Calculated properties

The reaction [C2H5O]* + Mo(cht)(CO)3 → [C2H5O]Mo(cht)(CO)2* + CO (Mo(cht)(CO)3 = tricarbonyl(cycloheptatriene)molybdenum) at a full inhibitor layer of ethanol (bound by EtOH + OH* → C2H5O* + H2O; 5.4 per nm²) on a-Al2O3 slab with 7.2 surface OH per nm² (1.11 nm² cell, gas at 10 Pa) was studied in transition-state theory on rev-vdW-DF2//r²SCAN+rVV10 (remark: not checked against measurements; a spectator ligand has slipped on or left its metal; an unconfirmed saddle; one patch of a glass that a learned potential made; the slab has a lower form; with estimated vibrations), where its Arrhenius activation energy referenced to the adsorbed state at 250 °C equals 2.61 eV, its lg(k/s⁻¹) for the reaction starting from the adsorbed state, 250 °C equals -13.3, its base-10 logarithm of the reverse rate coefficient in s⁻¹ at 250 °C equals 7.4 and its log10 γ (γ = reaction probability per collision) at 250 °C equals -27.0.